Q: What does r²SCAN+rVV10 give for substitutional Au on the Pd site in a freestanding pentagonal PdS2 monolayer?
A: The equilibrium charge state at midgap is 0.00 e.

Task: estimate the r²SCAN+rVV10 result for titanium atom replacing tungsten in a free-standing 2H-WS2 monolayer.
Answer: equilibrium charge state at midgap -1 e

Task: estimate the dielectric-dependent range-separated hybrid r²SCAN result for substitutional defect Se_S in an unsupported 1T-HfS2 sheet one monolayer thick (remark: a charge is only barely stable).
Answer: equilibrium charge state at midgap 0.00 e, largest stable q (signed) 2 e and smallest stable q (signed) 0.00 e

Q: What does r²SCAN+rVV10 give for the Mo vacancy–H adatom complex in freestanding monolayer 2H-MoS2?
A: The equilibrium charge state at midgap is 0.00 e.